Simulation summary

| crystal | symmetry | case | method | remark | ²⁷Al isotropic hyperfine coupling constant [MHz] | ²⁷Al dipolar hyperfine coupling b (A_∥ = a_iso + 2b) [MHz] |
|---|---|---|---|---|---|---|
| w-aluminum nitride | - | defect pair of lithium at the aluminum position and yttrium at the aluminum position, charge -1, spin 1/2, about Cs symmetry, nucleus: Al with 4 N at 1.87 to 1.90 Å, 3.09 Å from the atom with the most spin | DD-PBE0 on HSE06 geometries | the isotropic part lacks core polarization | 3.52 | 0.40 |
| alpha-Al2O3 | R-3c | Mn on Al's site, charge +1, spin 3/2, about C3 symmetry, nucleus: Al with 6 O at 1.85 to 1.97 Å, 3.49 Å from the atom with the most spin, mean of 3 alike | r2SCAN on HSE06 geometries | the isotropic part lacks core polarization | 1.03 | 0.53 |
| HfSiO4 | I41/amd | Al on Si's site next to Si on Hf's site, charge 0, spin 1/2, about C1 symmetry, nucleus: Al with 4 O at 1.73 to 1.87 Å, part of the defect, 1.87 Å from the atom with the most spin | DFT-HSE06 | a lower, rearranged state exists; the isotropic part lacks core polarization | -12.5 | 0.82 |